Computed values

PBEsol predicts that Sn2PbBaO6 in P4/mmm has a formation enthalpy of -1.9 eV/atom.
WC predicts that tetragonal perovskite barium titanate (ε_[001] = +1%, uniaxial) (remark: doubtful) has a hole effective mass m_h* harmonically averaged over directions of 1.270 m_e.